{"compound": "Dy(CN2)F", "space_group": "Cmcm, #63", "system": "boron substitutional on carbon", "method": "derived from HSE06, and from the study of a defect (r2SCAN, against HSE06's band edges, with one trapped carrier's self-interaction removed)", "remark": "4f levels left out", "energy separation between the dopant's acceptor level and the closer band edge [eV]": 0.87}
{"compound": "HfW2N4", "space_group": "Pbcn", "system": "(101) surface", "method": "DFT-r2SCAN", "surface energy σ [J m⁻²]": 2.6}
{"compound": "Cs2CrO4", "space_group": "C2/m, #12", "system": "(201) surface, without spin polarization", "method": "r2SCAN+U", "surface energy σ [J m⁻²]": 0.2}
{"compound": "Ga2ZrSe4", "space_group": "P63/mmc", "method": "DFT-HSE06", "computed smallest direct band-gap energy E_g,dir [eV]": 1.88, "computed E_g^SOC [eV]": 1.02, "crystallographic density D_x [g/cm^3]": 4.61, "energy relative to competing phases [meV per atom]": 1}